Simulation summary

cubic Al2 Pt1 in No. 225, Mn on the Al site, Δμi ≤ 0 and vacancy E_f ≥ 0 as the only bounds on the rich limits, no limits from other compounds by PBEsol on r2SCAN geometries (remark: not checked against measurements) => defect formation energy of dissolved Mn, Pt-rich chemical potentials, bulk Mn reference 0.31 eV, defect formation energy of dissolved Mn, Al-rich chemical potentials, bulk Mn reference 1.61 eV
tetragonal N2 Ta1 Ti1 in No. 141, bound F–vacancy pair, with the vacancy on the N site,, F next to 3 Ta, 3 Ti and 12 N, vacancy formation included, F from HF releasing H2, removed N referenced to the pure element by PBEsol on rescaled r2SCAN geometries (remark: not checked against measurements; the real crystal is probably full of vacancies, unlike this ideal one) => energy of solution ΔE_sol (ZPE not included) 3.03 eV, solution energy including r2SCAN zero-point energy 2.96 eV
tetragonal Al3 Ru2 in No. 139, bound B–vacancy pair, with the vacancy on the Ru site,, B (neighbours: 4 Ru, 1 Al), one Al shifted to an Ru site, energy incl. vacancy formation, B referenced to its α-rhombohedral phase, removed Ru to the pure element by r2SCAN meta-GGA (remark: not checked against measurements) => energy of solution ΔE_sol (ZPE not included) 2.36 eV
V2AlC in P63/mmc, Re on V's site by optB86b-vdW on r2SCAN geometries (remark: not checked against measurements) => heat of solution of rhenium (references: bulk Re and bulk V) 0.94 eV
orthorhombic Rh1 Si1 in No. 62, Ga interstitial by PBEsol on r2SCAN geometries (remark: not checked against measurements; it pushes an atom of Si off its site) => dissolution energy of Ga, referenced to bulk Ga 2.50 eV
Si-rich a-SiN:H (13% H) containing one added La atom, +3 charge state, Fermi level at the middle of the gap, averaged over supercells using the most stable site in each by PBEsol on r2SCAN geometries (remark: not checked against measurements; the glass is a bond-switching model) => dissolution energy relative to bulk La 0.58 eV, solution energy relative to an isolated La atom -4.16 eV
trigonal C1 W2 in No. 162, Sc on the W site, Δμi ≤ 0 and vacancy E_f ≥ 0 as the only bounds on the rich limits, no limits from other compounds by optB86b-vdW on r2SCAN geometries (remark: not checked against measurements) => defect formation energy of dissolved Sc, W-rich chemical potentials, bulk Sc reference -1.58 eV, defect formation energy of dissolved Sc, C-rich chemical potentials, bulk Sc reference -1.66 eV
Sr atom inserted into amorphous AlN, charge state 0, averaged over the lowest-energy site in each cell by r2SCAN+rVV10 on r2SCAN geometries (remark: not checked against measurements; a learned potential made the glass; the glass settled further in some cells) => dissolution energy relative to bulk Sr 0.86 eV, solution energy relative to an isolated Sr atom -1.12 eV
tetragonal Mo1 Si2 in No. 139, Ga on the Si site, Δμi ≤ 0 and vacancy E_f ≥ 0 as the only bounds on the rich limits, no limits from other compounds by RPBE on r2SCAN geometries (remark: not checked against measurements; may not be converged with the cell's size) => defect formation energy of dissolved Ga, Mo-rich chemical potentials, bulk Ga reference -0.15 eV, defect formation energy of dissolved Ga, Si-rich chemical potentials, bulk Ga reference 0.55 eV
cubic Ni1 Si2 in No. 225, La on the Ni site by r2SCAN meta-GGA (remark: not checked against measurements) => heat of solution of lanthanum (references: bulk La and bulk Ni) 6.30 eV
one Sb interstitial in carbon-doped oxide (SiCOH) with a methyl-to-Si ratio of 1/3, +1 charge state, Fermi level at the middle of the gap, averaged over supercells using the most stable site in each by r2SCAN meta-GGA (remark: not checked against measurements; the glass is a bond-switching model) => dissolution energy relative to bulk Sb 2.82 eV, solution energy relative to an isolated Sb atom 0.28 eV
TiSi2 in Cmcm, W on Ti's site, rich limits set by the pure elements or spontaneous vacancies, ignoring other compounds by RPBE on r2SCAN geometries (remark: not checked against measurements) => defect formation energy of dissolved W, Ti-rich chemical potentials, bulk W reference 1.58 eV, defect formation energy of dissolved W, Si-rich chemical potentials, bulk W reference 0.21 eV
hexagonal N1 Ta1 in No. 187, Y on the Ta site, Δμi ≤ 0 and vacancy E_f ≥ 0 as the only bounds on the rich limits, no limits from other compounds by optB86b-vdW on r2SCAN geometries (remark: not checked against measurements) => defect formation energy of dissolved Y, Ta-rich chemical potentials, bulk Y reference 1.42 eV, defect formation energy of dissolved Y, N-rich chemical potentials, bulk Y reference -1.24 eV
cubic N1 W1 in No. 221, O interstitial, most stable site, O replaces N and kicks it off its lattice site, O bonded to 4 W, displaced N off-lattice, O from H2O releasing H2 by RPBE on rescaled r2SCAN geometries (remark: not checked against measurements; the lowest interstitial has a host atom off its site, which may take a high barrier to reach; in the undisturbed crystal it would dissolve less, bind to vacancies much more strongly and perhaps move faster) => energy of solution ΔE_sol (ZPE not included) 1.07 eV, solution energy including r2SCAN zero-point energy 0.87 eV
hexagonal B2 Nb1 in No. 191, Ta on the Nb site by PBEsol on r2SCAN geometries (remark: not checked against measurements) => heat of solution of tantalum (references: bulk Ta and bulk Nb) 0.18 eV
Hf2Si2O5N2 (amorphous), one H2 molecule, lowest-energy interstitial site of one cell, centre 2.5 Å from the nearest pristine host atom, shortest contact with the host H···O 2.47 Å by rev-vdW-DF2 on r2SCAN+rVV10 geometries (remark: not checked against measurements; a learned potential made the glass) => E_sol (vs. free gas, < 0 if bound) 0.08 eV